formula; system; method; remark; result
amorphous In-Ga-Zn oxide (In:Ga:Zn = 2:1:3); "O atom (bonded to 2 In and 1 Zn; 3.98 Å from the defect) at an O vacancy holding one H (charge +1; as H on metal; the missing O was bonded to 2 In and 2 Zn; nearest metals Zn at 2.0 Å, In at 2.1 Å, In at 2.4 Å, Zn at 2.5 Å and Zn at 3.5 Å)"; HSE06 on r2SCAN geometries; "such values missed their lab check; a learned potential made the glass"; ¹⁷O quadrupolar coupling constant C_Q 4.41 MHz
amorphous GaZnO_x (Ga/Zn = 2/1); "O atom (bonded to 2 Ga and 1 Zn; to 2 Ga and 2 Zn without the defect; 2.87 Å from the defect) at an O vacancy (charge +2; the missing O was bonded to 3 Ga; nearest metals Ga at 2.7 Å, Ga at 2.7 Å, Ga at 3.3 Å, Zn at 3.3 Å and Ga at 3.3 Å)"; r2SCAN; "such values missed their lab check; a learned potential made the glass"; "¹⁷O quadrupolar coupling constant C_Q 4.15 MHz; quadrupolar asymmetry parameter ηQ 0.42"
amorphous InGaO_x (In/Ga = 2/1); "O atom (bonded to 2 In and 1 Ga; 2.30 Å from the defect) at interstitial H (charge -1; as H on metal; nearest metals Ga at 1.7 Å, In at 1.9 Å, Ga at 3.0 Å, In at 3.2 Å and In at 3.4 Å)"; r2SCAN; "such values missed their lab check; a learned potential made the glass; the structure isn't a minimum in HSE06; usually not the lowest form at this charge"; "¹⁷O quadrupolar coupling constant C_Q 6.13 MHz; quadrupolar asymmetry parameter ηQ 0.59"
non-crystalline In–Ga–Zn oxide with [In]:[Ga]:[Zn] = 10:1:1; "O atom (bonded to 4 In; 3.94 Å from the defect) at interstitial H (charge -1; as H on metal; nearest metals In at 1.8 Å, In at 2.6 Å, In at 2.9 Å, In at 3.0 Å and In at 3.1 Å)"; r2SCAN; "such values missed their lab check; a learned potential made the glass; the structure isn't a minimum in HSE06; usually not the lowest form at this charge"; "¹⁷O quadrupolar coupling constant C_Q 1.73 MHz; quadrupolar asymmetry parameter ηQ 0.78"
amorphous InGaO_x (In/Ga = 1/1); "O atom (bonded to 2 In and 1 Ga; to 2 In and 2 Ga without the defect; 1.68 Å from the defect) at interstitial H (charge +1; as a hydroxyl; nearest metals Ga at 2.5 Å, In at 2.7 Å, In at 2.7 Å, Ga at 2.8 Å and In at 3.1 Å)"; r2SCAN; "such values missed their lab check; a learned potential made the glass"; "¹⁷O quadrupolar coupling constant C_Q 3.15 MHz; quadrupolar asymmetry parameter ηQ 0.40"
amorphous InGaO_x (In/Ga = 1/5); "O atom (bonded to 3 Ga; 2.98 Å from the defect) at an O vacancy (charge 0; the missing O was bonded to 1 In and 2 Ga; nearest metals Ga at 1.5 Å, Ga at 1.7 Å, In at 2.2 Å, Ga at 3.5 Å and Ga at 3.6 Å)"; HSE06 on r2SCAN geometries; "such values missed their lab check; a learned potential made the glass; the sign means little, as η is near 1"; ¹⁷O quadrupolar coupling constant C_Q 4.67 MHz
amorphous InZnO_x (In/Zn = 5/1); "O atom (bonded to 3 In and 1 Zn; 2.91 Å from the defect) at an O vacancy holding one H (charge -1; as H on metal; the missing O was bonded to 4 In; nearest metals In at 1.7 Å, In at 2.4 Å, In at 2.4 Å, In at 2.8 Å and Zn at 3.4 Å)"; LAK on r2SCAN geometries; "such values missed their lab check; a learned potential made the glass; metals trap two of the electrons, and in HSE06 such forms are almost never as stable as charge +1"; ¹⁷O quadrupolar coupling constant C_Q -2.12 MHz
amorphous GaZnO_x (Ga/Zn = 5/1); "O atom (bonded to 2 Ga and 1 Zn; 2.86 Å from the defect) at an O vacancy with two H 2.7 and 4.2 Å away (charge +2; as one H on metal and a hydroxyl; the missing O was bonded to 3 Ga; the metals nearest to the vacant site are Ga at 2.0 Å, Ga at 2.1 Å, Ga at 2.4 Å, Ga at 2.8 Å and Ga at 3.4 Å)"; HSE06 on r2SCAN geometries; "such values missed their lab check; a learned potential made the glass"; ¹⁷O quadrupolar coupling constant C_Q 6.25 MHz
non-crystalline In–Ga–Zn oxide with [In]:[Ga]:[Zn] = 1:3:6; "O atom (bonded to 1 In, 1 Ga and 2 Zn; 2.51 Å from the defect) at an O vacancy holding one H (charge -1; as H on metal; the missing O was bonded to 1 In, 1 Ga and 2 Zn; nearest metals Zn at 1.6 Å, Zn at 1.8 Å, Ga at 2.2 Å, In at 2.3 Å and Zn at 2.6 Å)"; HSE06 on r2SCAN geometries; "such values missed their lab check; a learned potential made the glass; it may ionize in a larger cell; metals trap two of the electrons, and in HSE06 such forms are almost never as stable as charge +1"; ¹⁷O quadrupolar coupling constant C_Q 2.96 MHz
non-crystalline In–Ga–Zn oxide with [In]:[Ga]:[Zn] = 1:2:1; "O atom (bonded to 2 Ga and 1 Zn; 3.43 Å from the defect) at an O vacancy (charge 0; the missing O was bonded to 2 Ga and 1 Zn; nearest metals Ga at 1.6 Å, Ga at 1.9 Å, Zn at 2.6 Å, Ga at 3.0 Å and Ga at 3.1 Å)"; r2SCAN; "such values missed their lab check; a learned potential made the glass"; "¹⁷O quadrupolar coupling constant C_Q 5.50 MHz; quadrupolar asymmetry parameter ηQ 0.46"
amorphous InGaO_x (In/Ga = 3/1); "O atom (bonded to 3 In; 2.84 Å from the defect) at interstitial H (charge -1; as a hydroxyl; nearest metals Ga at 2.4 Å, In at 2.4 Å, In at 2.5 Å, In at 2.7 Å and In at 3.5 Å)"; LAK on r2SCAN geometries; "such values missed their lab check; a learned potential made the glass; metals trap two of the electrons, and in HSE06 such forms are almost never as stable as charge +1; includes a lasting rearrangement of the glass"; ¹⁷O quadrupolar coupling constant C_Q 5.42 MHz
amorphous In-Zn oxide (In:Zn = 1:1); "O atom (bonded to 2 In and 2 Zn; 3.84 Å from the defect) at interstitial H (charge +1; as a hydroxyl; nearest metals In at 2.6 Å, Zn at 2.6 Å, In at 2.6 Å, In at 2.7 Å and In at 3.2 Å)"; LAK on r2SCAN geometries; "such values missed their lab check; a learned potential made the glass"; ¹⁷O quadrupolar coupling constant C_Q 1.99 MHz
non-crystalline In–Ga–Zn oxide with [In]:[Ga]:[Zn] = 2:1:2; O atom (bonded to 1 In and 2 Ga at 1.83 to 2.09 Å), quenched, defect-free, sample ID 5; HSE06 on r2SCAN geometries; "such values missed their lab check; a learned potential made the glass"; ¹⁷O quadrupolar coupling constant C_Q 5.58 MHz
non-crystalline In–Ga–Zn oxide with [In]:[Ga]:[Zn] = 2:3:1; "O atom (bonded to 1 In and 2 Ga; 2.86 Å from the defect) at interstitial H (charge -1; as H on metal; nearest metals Ga at 1.9 Å, In at 1.9 Å, Ga at 3.0 Å, Ga at 3.2 Å and Ga at 3.3 Å)"; r2SCAN; "such values missed their lab check; a learned potential made the glass; usually not the lowest form at this charge"; "¹⁷O quadrupolar coupling constant C_Q 4.94 MHz; quadrupolar asymmetry parameter ηQ 0.15"
amorphous GaZnO_x (Ga/Zn = 1/1); "O atom (bonded to 2 Ga and 1 Zn; 3.28 Å from the defect) (the lower in coupling of 2 such) at an O vacancy (charge +2; the missing O was bonded to 2 Ga and 1 Zn; nearest metals Ga at 2.0 Å, Ga at 2.4 Å, Zn at 2.7 Å, Ga at 3.5 Å and Ga at 3.7 Å)"; r2SCAN; "such values missed their lab check; a learned potential made the glass"; "¹⁷O quadrupolar coupling constant C_Q 4.44 MHz; quadrupolar asymmetry parameter ηQ 0.61"
amorphous In-Zn oxide (In:Zn = 1:5); "O atom (bonded to 4 Zn; 3.44 Å from the defect) at interstitial H (charge +1; as a hydroxyl; nearest metals Zn at 2.4 Å, Zn at 2.4 Å, Zn at 2.5 Å, Zn at 2.6 Å and Zn at 2.7 Å)"; HSE06 on r2SCAN geometries; "such values missed their lab check; a learned potential made the glass; includes a lasting rearrangement of the glass"; ¹⁷O quadrupolar coupling constant C_Q -2.12 MHz